First-principles data

Calculations on MoO2Br2* → MoOBr2* + O* over Si-terminated Mo3Si(110) in the presence of 3.7 N(CH3)2 per nm² (slab area 1.35 × 10⁻¹⁴ cm² per cell) with rev-vdW-DF2 (remark: the layer rearranges into a higher form than its reference, and a lower one may exist; the search may have missed a lower arrangement of the layer) yield a Mo-O separation at the saddle point for the dissociating bond of 2.64 Å, a ν‡ (magnitude of the imaginary frequency, fixed slab) of 188 cm^-1, a net charge on the adsorbate at the saddle point (Bader partitioning) of -2.82 e and a zero-point energy contribution to the forward activation barrier of -0.02 eV.